Calculated properties

TlGa$_{15}$As$_{16}$ (I$\bar{4}$3m) was studied in DFT (r2SCAN), where its ρ$_{calc}$ equals 5.49 g cm⁻³, its energy relative to competing phases equals 12 meV per atom and its cohesive energy equals 3.25 eV atom⁻¹. Within DFT (r2SCAN), KLa$_{12}$BiSn$_2$O$_{24}$ (R3) is found to have an elastic shear modulus of 35 GPa and a Young modulus of 94 GPa. Hf$_2$TiO$_6$ (P2$_1$/c) was studied in evGW0, where its calculated energy band gap equals 5.6 eV. Within DFT (r2SCAN), Ni$_3$Al$_2$ (P$\bar{1}$) is found to have a cell volume per atom of 11 Å³ per atom. The (100) surface of AcCu3 (Immm) was studied in r²SCAN+rVV10, where its surface energy σ equals 1.2 J/m^2. La$_3$SbN (R$\bar{3}$m) was studied in DFT (r2SCAN), where its average surface energy γ$_{avg}$ of the Wulff particle equals 0.71 J/m^2, its Wulff area ratio A$_{hkl}$/A$_{total}$ for the dominant form equals 39 %, its flatness of the equilibrium crystal habit equals 1, its Wulff shape elongation equals 1.26, its Wulff crystal sphericity equals 0.95 and its formation energy of a 5 nm nanoparticle equals -1.087 eV atom⁻¹. CuTe$_2$O$_4$I (Pca2$_1$) was studied in r²SCAN+rVV10, where its net magnetization equals 0.0 μ_B/atom. Sn$_2$Ge$_2$O$_7$ (P$\bar{1}$) was studied in DFT (r2SCAN), where its cell volume per atom equals 14 Å³ per atom. The (0001) surface of RaAcS2 (R-3m) was studied in DFT-PBEsol, where its work function Φ equals 2.5 eV. Within DFT (r2SCAN), apatite-type Sr$_5$CuV$_3$O$_{13}$ (P6$_3$/m) is found to have a cell volume per atom of 15 Å³ per atom. IrPd21Ge8Te6 (Cm) was studied in DFT (r2SCAN), where its cell volume per atom equals 18 Å³ per atom. Within r²SCAN+rVV10, CdSnS2 (R-3m) is found to have a cell volume per atom of 22 Å³ per atom.